WC run on IrGa [P63/mmc, No. 194] finished: D(E) averaged from about 0.2 eV below to about 0.2 eV above EF = 0.255 states/eV per atom, average band velocity magnitude at EF = 5.039 10⁵ m/s
LDA run on BaRu2S4O2 [C2, No. 5] finished: D(E) averaged from about 0.2 eV below to about 0.2 eV above EF = 0.284 states/eV per atom
WC run on La2O [P4/mmm, No. 123] finished: D(E) averaged from about 0.2 eV below to about 0.2 eV above EF = 0.941 states/eV per atom, average band velocity magnitude at EF = 4.237 10⁵ m/s
rVV10 run on 1T-SiTe2, -2% uniaxial strain along [11-20] finished: D(E) averaged from about 0.2 eV below to about 0.2 eV above EF = 0.517 states/eV per atom, average band velocity magnitude at EF = 5.090 10⁵ m/s, E_strained − E_unstrained = 1.634 meV per atom, uniaxial tensile stress (negative in compression) = -0.992 GPa